formula & space group & case & theory & remark & a_iso(²⁷Al) [MHz] & ²⁷Al anisotropic hyperfine constant b (A∥ = a + 2b) [MHz] \\
\hline
alpha-Al₂O₃ & R3̄c, no. 167 & Si_Al-Zn_Al, charge +1, spin 1/2, about C1 symmetry, nucleus: Al with 6 O at 1.85 to 1.97 Å, 1.86 Å from the atom with the most spin & HSE06 & the isotropic part lacks core polarization & -11.1 & -0.43 \\
2H-AlN & - & point defect W_Al, charge +2, spin 1/2, about Cs symmetry, nucleus: Al with 4 N at 1.86 to 1.95 Å, 3.21 Å from the atom with the most spin, mean of 2 alike & DD-PBE0 on HSE06 geometries & the isotropic part lacks core polarization & 9.03 & 1.08 \\